Calculated properties

According to transition-state theory on ωB97M-V//r²SCAN+rVV10, the reaction [C4H10O3Si]H* + Ru(EtCp)2 → [C4H10O3Si]Ru(EtCp)* + EtCpH (Ru(EtCp)2 = bis(ethylcyclopentadienyl)ruthenium) at a full inhibitor layer of butyltrihydroxysilane (bound by Si(nBu)(OH)3 → SiC4H11O3* + H*; 2.8 per nm²) on methylated a-SiO2 representing SiOCH, with surface densities of 2.8 nm⁻² for Si-CH3 and 1.4 nm⁻² for OH (1.45 nm² supercell, gas pressure 10 Pa) (remark: not checked against measurements; one patch of a glass that a learned potential made; the slab may have a lower form; with estimated vibrations) has a log10(net TOF / s⁻¹) at 150 °C, without competing reactions of -22.4, a log10(net TOF / s⁻¹) at 250 °C, without competing reactions of -18.3 and a log10(net TOF / s⁻¹) at 350 °C, without competing reactions of -15.6.